First-principles data

| Formula | Space group | Method | Result |
|---|---|---|---|
| Li2Ga2SSe3 | P3m1 | PBE+D3(BJ) | enthalpy of formation -0.5 eV atom⁻¹ |
| Al8Te3Se3S2 | P3m1 | r2SCAN+D4 | electron band mass 0.54 m₀ |